First-principles data

Mg3Zn2O5 (C2/m) by PBE+D4 (remark: doubtful) → hole mass (harmonic mean over directions) 0.978 m_e